Computed values

formula & space group & system & functional & remark & result \\
\hline
OH- and NH-terminated β-Si$_3$N$_4$(0001) (6.0 OH/nm², 6.0 NH/nm²) & - & HfCl4 adsorbed, 1.50 nm² cell, gas at 10 Pa & transition-state theory on optB88-vdW//r²SCAN+rVV10 & not checked against measurements; includes a surface proton's move; the slab has a lower form & log₁₀ of the equilibrium fractional surface coverage of the undissociated molecule at 250 °C, reactions excluded -0.2 \\
reaction BF$_3$(OH$_2$)(g) → BF$_3$(g) + H$_2$O(g) & - & - & ωB97M-V//ωB97X-D3(BJ) & not checked against measurements & BDE at 0 K 0.32 eV \\
gaseous NbO(NH2)2⁺ & - & singlet, cation of: diamidooxoniobium & ωB97X-D3(BJ) & - & niobium–oxygen distance 1.659 angstrom; centre-to-ligand Nb–N distance 1.926 angstrom; N–Nb–N angle 113 °; nitrogen–niobium–oxygen angle 108 ° \\
HfI$_3$···SiI(NH$_2$)$_3$ product complex formed from HfI$_4$ and Si(NH$_2$)$_3$ in the gas phase & - & doublet; second reactant: a molecular model of a K centre, which is a threefold Si with an unpaired electron; surface modeled: silicon nitride & PW6B95-D3(BJ)//ωB97X-D3(BJ) & not checked against measurements; strong spin-orbit coupling is left out & enthalpy at 298 K with respect to the infinitely separated reactants -137.9 kJ/mol \\
zinc-blende InP & F$\bar{4}$3m & O$_\text{P}$ defect & DD-RSH-CAM & - & closest oxygen–indium distance, charge state -1 2.23 angstrom; displacement of O from the lattice site in charge state -1 0.07 angstrom \\
the aqueous cleavage of the Ge-Si bond of Ge(SiH3)(OH)2-SiH3 (a cluster model of SiGe) by HCl & - & 3 further explicit waters, etchant at 1 mol/L, its parts already together, direct path with no adduct & ωB97M-V/C-PCM//B3LYP-D4 & this method missed its lab check; the change with temperature is unreliable; ωB97M-V's barriers for Ge and SiGe are far above those from measured etch rates & log10(k$_{Eyring}$/s⁻¹) per bond at 80 °C with 1 mol/L pre-associated etchant -11.6 \\
amorphous In-Ga oxide (In:Ga = 1:5) & - & O atom (bonded to 1 In and 2 Ga; 3.41 Å from the defect) at interstitial H (charge -1; as a hydroxyl; nearest metals Ga at 2.6 Å, Ga at 2.6 Å, In at 2.8 Å, Ga at 3.1 Å and Ga at 3.1 Å) & r2SCAN meta-GGA & such values missed their lab check; a learned potential made the glass; metals trap two of the electrons, and in HSE06 such forms are almost never as stable as charge +1 & ¹⁷O quadrupolar coupling constant C_Q 4.92 MHz; quadrupolar asymmetry parameter η$_Q$ 0.77 \\
hydroxylated m-ZrO$_2$($\bar{1}$11) with 4.5 bridging OH/nm² & - & reaction O-H* + MoO2Cl2 → O-MoO2Cl* + HCl, 1.33 nm² cell, gas at 10 Pa & transition-state theory on optB88-vdW//r²SCAN+rVV10 & not checked against measurements & Arrhenius-form activation energy for release of the gaseous product from the surface at 250 °C 0.59 eV; log10 k$_{des}$ (k$_{des}$ in s⁻¹) for the gaseous product at 250 °C 9.7 \\
bilayer of WSSe (S-W-Se from the bottom) sliding from AbA BcB to AbA CaC stacking & - & sites lettered from the bottom, anions in capitals & r²SCAN+rVV10 & not checked against measurements & magnitude of the electrostatic potential step across a lone WSSe layer on this lattice 0.716 V; change in electrostatic potential difference across the slab (vacuum above minus vacuum below) 102.7 mV; 2D switchable OOP polarization (half the absolute change in dipole moment per area) 0.455 pC/m; interlayer binding energy (in AbA BcB stacking) 21.80 meV/Å²; sliding barrier (out of AbA BcB stacking) 16.80 meV per unit cell; sliding barrier per area (out of AbA BcB stacking) 1.851 meV/Å² \\
wurtzite AlN & P63mc & Ge migration by the vacancy mechanism, path: the lowest for long-range travel within one plane, on Al's site, paired with a vacancy of Al, charge -2 & HSE06 hybrid DFT & not checked against measurements & diffusion barrier 2.47 eV \\
Ru(0001) surface covered by a quarter monolayer of oxygen on hcp sites in a (2×2) pattern & - & reaction Ru(EtCp)2 → C14H17Ru* + H* (by C-H scission, with the H going to the surface's O; Ru(EtCp)2 = bis(ethylcyclopentadienyl)ruthenium), 1.01 nm² cell & r²SCAN+rVV10 & this method missed its lab check on barriers; a higher saddle may lie on the way; crowded by its periodic images; the saddle covers only part of the step & surface reaction barrier starting from the adsorbed state 0.69 eV \\
amorphous In-Ga-Zn oxide (In:Ga:Zn = 3:1:1) & - & In atom (bonded to 5 O at 2.06 to 2.19 Å), defect-free, quenched sample 3 & r²SCAN with semicore states & such values missed their lab check, which had only other elements; a learned potential made the glass & ¹¹⁵In quadrupolar coupling constant C_Q 107 MHz \\
0°-aligned MoS$_2$/MoS$_2$ bilayer (bottom layer AbA, top layer BcB) & - & at +4% biaxial strain, sites lettered from the bottom, anions in capitals & rev-vdW-DF2 & not checked against measurements & potential step ΔV (upper minus lower vacuum) -75.4 mV; ω$_{shear}$ (rigid layers) 23.5 cm⁻¹; interlayer breathing frequency ω$_{LB}$ in the rigid-layer model 38.4 cm⁻¹; valence band splitting at the K point (top two bands) 81 meV; interlayer electrostatic potential difference (top minus bottom, averaged over each layer's atoms) -74.4 mV \\
tetragonal Al$_3$Ta & I4/mmm & mode I cleavage on (100), D022 structure, cut between atomic planes 1.92 Å apart, with Ta and Al outermost on both sides & r2SCAN meta-GGA & - & bonds cut per unit area of the cleavage plane 49.1 per nm²; longitudinal stiffness coefficient C$_{nnnn}$ along the plane normal n 271 GPa \\
CH$_3$N on Si-terminated Mo$_3$Si(110) & - & - & optB88-vdW//rev-vdW-DF2 & the same calculation in rev-vdW-DF2 missed its lab check & energy of formation from CH$_4$(g), NH$_3$(g) and H$_2$(g) 0.31 eV \\
reaction of adsorbed BH$_3$ with adsorbed Cl to give adsorbed BH$_2$ and adsorbed HCl on Rh(111) pre-covered with 6.0 Cl atoms per nm² & - & 1.01 nm² cell & optB88-vdW//rev-vdW-DF2 & not checked against measurements & energy change of the surface reaction, each species adsorbed on its own 0.30 eV \\